DFT results

## ferric arsenate in Pmn21
PBEsol results
remark: not the ground state
lattice constant a: 5.818 Å
lattice constant b: 4.908 Å
lattice constant c: 4.705 Å

## Sc2SbSe in P-6m2
r2SCAN results
lattice constant a: 4.011 Å
lattice constant c: 6.721 Å

## Ga3La in C2/m
r2SCAN results
lattice constant a: 11.52 Å
lattice constant b: 4.280 Å
lattice constant c: 7.287 Å
density: 6.708 g/cm³
mean distance to the nearest neighbour: 2.687 Å
β of the conventional cell: 106.4 °

## PdMg2O4 in Imma
r2SCAN results
lattice constant a: 5.927 Å
lattice constant b: 6.043 Å
lattice constant c: 8.520 Å

## CuYTe2 in P2/m
HSE06 results
lattice constant a: 6.948 Å
lattice constant b: 4.342 Å
lattice constant c: 7.512 Å
β of the conventional cell: 90.93 °

## Ir4CoAl5 in P4/mmm, Cu substituting for Co, 1 in 4
r2SCAN results
lattice constant a: 2.963 Å
lattice constant c: 14.96 Å
mean distance from the doped site to its 8 nearest neighbours: 2.542 Å
change in volume per atom: 0.862 %

## AlGa4InP6 in C2, Hg-on-Ga substitution (HgGa) (site 1 of 4), 1 in 12
r2SCAN results
lattice constant a: 5.530 Å
lattice constant b: 16.76 Å
lattice constant c: 5.537 Å
mean distance from the doped site to its 4 nearest neighbours: 2.509 Å
change in volume per atom: 1.130 %

## Zr2CoGe in Pmc21
r2SCAN results
lattice constant a: 3.832 Å
lattice constant b: 5.376 Å
lattice constant c: 6.868 Å
density: 7.370 g/cm³
mean distance to the nearest neighbour: 2.578 Å
mean distance from Zr to its 7 nearest neighbours: 2.787 Å

## Mn4MoTi in F-43m, Cd-on-Mn substitution (CdMn), 1 in 16
r2SCAN results
lattice constant a: 6.719 Å
mean distance from the doped site to its 6 nearest neighbours: 2.528 Å
change in volume per atom: 3.214 %

## Mg2CuGaSe4 in I-42m, I substituting for Se, 1 in 20
r2SCAN results
lattice constant a: 5.824 Å
lattice constant c: 11.60 Å
mean distance from the doped site to its 4 nearest neighbours: 2.846 Å
change in volume per atom: 2.420 %

## Al3In2ScN6 in Cm, Cd-on-Al substitution (CdAl) (site 2 of 3), 1 in 9
r2SCAN results
lattice constant a: 12.31 Å
lattice constant b: 3.331 Å
lattice constant c: 7.859 Å
mean distance from the doped site to its 4 nearest neighbours: 2.215 Å
change in volume per atom: 2.695 %

## Al4CuPtSr2 in Pm
r2SCAN results
lattice constant a: 4.188 Å
lattice constant b: 7.286 Å
lattice constant c: 6.130 Å
density: 5.118 g/cm³
mean distance to the nearest neighbour: 2.674 Å
mean distance from Sr to its 15 nearest neighbours: 3.507 Å

## Zn3Mg2SSe4 in R3m, Cd-on-Mg substitution (CdMg) (site 2 of 2), 1 in 8
r2SCAN results
lattice constant a: 4.040 Å
lattice constant c: 49.94 Å
mean distance from the doped site to its 4 nearest neighbours: 2.613 Å
change in volume per atom: 0.493 %

## Hf2Zr2TaS10 in P-3m1
r²SCAN+D3(BJ) results
lattice constant a: 3.593 Å
lattice constant c: 29.31 Å

## Zn2CdSSe2 in I-4m2
HSE06 results
lattice constant a: 4.053 Å
lattice constant c: 17.40 Å
density: 5.034 g/cm³
mean distance to the nearest neighbour: 2.456 Å
shortest distance between two atoms: 2.392 Å

## Ga2PtSrSi in Fmm2
r2SCAN results
lattice constant a: 6.104 Å
lattice constant b: 6.114 Å
lattice constant c: 10.60 Å
density: 7.557 g/cm³
mean distance to the nearest neighbour: 2.613 Å
mean distance from Ga to its 8 nearest neighbours: 2.831 Å

## ZnAgPS4 in I-4
r2SCAN results
lattice constant a: 5.784 Å
lattice constant c: 9.271 Å
density: 3.560 g/cm³
mean distance to the nearest neighbour: 2.161 Å
shortest distance between two atoms: 2.051 Å
lab value: ZnAgPS4 (orthorhombic, Pna21): density 3.829 g/cm³ (calculated from X-ray cell)

## Al5RhNi4 in P4/mmm
r2SCAN results
lattice constant a: 2.890 Å
lattice constant c: 14.43 Å
density: 6.513 g/cm³
mean distance to the nearest neighbour: 2.494 Å
mean distance from Rh to its 14 nearest neighbours: 2.713 Å

## KSbP2O8 in R-3, N-on-O substitution (NO) (4-fold site), 1 in 32
r2SCAN results
lattice constant a: 4.787 Å
lattice constant c: 25.62 Å
mean distance from the doped site to its nearest neighbour: 1.584 Å
change in volume per atom: 0.836 %

## Co2CuSn4 in R-3m
r2SCAN results
lattice constant a: 4.110 Å
lattice constant c: 26.37 Å
density: 8.472 g/cm³
mean distance to the nearest neighbour: 2.569 Å
shortest distance between two atoms: 2.523 Å

## Zn4SeTe3 in P-43m, As substituting for Se, 1 in 4
r2SCAN results
lattice constant a: 5.996 Å
mean distance from the doped site to its 4 nearest neighbours: 2.410 Å
change in volume per atom: -0.406 %

## Bi2AuF12 in P-1
rVV10 results
lattice constant a: 5.149 Å
lattice constant b: 5.375 Å
lattice constant c: 8.495 Å
density: 6.434 g/cm³
mean distance to the nearest neighbour: 2.071 Å
mean spacing of the layers: 4.605 Å

## Ba3P2O8 in R-3m, Si substituting for P, 1 in 8
r2SCAN results
lattice constant a: 5.627 Å
lattice constant c: 21.06 Å
mean distance from the doped site to its 4 nearest neighbours: 1.629 Å
change in volume per atom: 0.509 %

## Cu2Ni9Cr in P4/mmm
r2SCAN results
lattice constant a: 3.504 Å
lattice constant c: 10.52 Å

## cubic magnesium nitride, Pd-on-Mg substitution (PdMg), 1 in 24
HSE06 results
lattice constant a: 9.931 Å
change in volume per atom: 0.344 %

## InZnIrBa in R3m
r2SCAN results
lattice constant a: 4.459 Å
lattice constant c: 18.22 Å

## MoTa3Si2C6 in P3m1, N-on-C substitution (NC) (site 5 of 6), 1 in 24
r2SCAN results
lattice constant a: 3.223 Å
lattice constant c: 16.77 Å
mean distance from the doped site to its 4 nearest neighbours: 2.032 Å
change in volume per atom: -0.256 %

## FePt2Ni in P4mm
PBEsol results
lattice constant a: 2.678 Å
lattice constant c: 7.309 Å

## digallium pentatelluride in I4/m, Ge-on-Te substitution (GeTe) (4-fold site), 1 in 20
HSE06 results
lattice constant a: 8.091 Å
lattice constant c: 6.894 Å
mean distance from the doped site to its 4 nearest neighbours: 2.979 Å
change in volume per atom: -1.156 %

## AlCo3Sc2 in R-3m, Si-on-Al substitution (SiAl), 1 in 4
r2SCAN results
lattice constant a: 5.031 Å
lattice constant c: 11.33 Å
mean distance from the doped site to its 6 nearest neighbours: 2.338 Å
change in volume per atom: -1.126 %

## Ta2NbAl2, (100) film, about 14 Å thick (on the ordered crystal's own axes)
PBEsol results
lattice constant a: 3.467 Å
lattice constant b: 6.931 Å
mean distance to the nearest neighbour: 2.597 Å
height between the outermost atoms: 12.66 Å

## AgBa2Si, slab model of the (11-20) surface, about 9 Å thick (on the ordered crystal's own axes)
PBEsol results
lattice constant a: 7.908 Å
lattice constant b: 9.012 Å
mean distance to the nearest neighbour: 2.882 Å
height between the outermost atoms: 6.861 Å